DFT results

amorphous Al2O3 on bixbyite In2O3(001), model's 2 In atoms bonded to five O in the bixbyite In2O3 in a stack by PBEsol on HSE06 geometries (remark: atoms' shifts narrowly missed their lab check; one small model of the interface) → mean initial-state In 3d binding-energy shift (relative to the mean line inside the bixbyite In2O3) 0.25 eV, lowest initial-state In 3d binding-energy shift (relative to the mean line inside the bixbyite In2O3) 0.22 eV, highest initial-state In 3d binding-energy shift (relative to the mean line inside the bixbyite In2O3) 0.27 eV
overlayer of Al$_{2}$O$_{3}$ on (001)-oriented In$_{0.5}$Ga$_{0.5}$As terminated by cations, model's 20 In atoms bonded to four As in the In0.5Ga0.5As in a stack by PBEsol on HSE06 geometries (remark: atoms' shifts narrowly missed their lab check; one small model of the interface; the alloy is an ordered stand-in) → mean initial-state In 3d core-level shift (CLS), referenced to the average BE inside the In$_{0.5}$Ga$_{0.5}$As 0.00 eV, lowest initial-state contribution to the indium 3d chemical shift from the mean peak position inside the In$_{0.5}$Ga$_{0.5}$As -0.11 eV, highest initial-state In 3d core-level shift with respect to the mean in the In$_{0.5}$Ga$_{0.5}$As interior 0.06 eV